Computed values

Task: estimate the r²SCAN result for GaBP2 (space group P3m1) (+1.5% biaxial strain in the (0001) plane) (remark: without LO-TO splitting).
Answer: maximum zone-center phonon frequency (no LO-TO splitting) 736 cm^-1

Task: estimate the r²SCAN-L result for In3GaSe3S (space group Cm) (ε = +1.5% along [001], all other strain components zero).
Answer: calculated VBM–CBM gap 0.8 eV

Task: estimate the HSE06 result for CsNaZn2P2 (space group P4mm).
Answer: formation energy per atom -0.4 eV atom⁻¹

Task: estimate the PBEsol result for WCu2 (space group P6/mmm).
Answer: formation energy per atom 0.4 eV atom⁻¹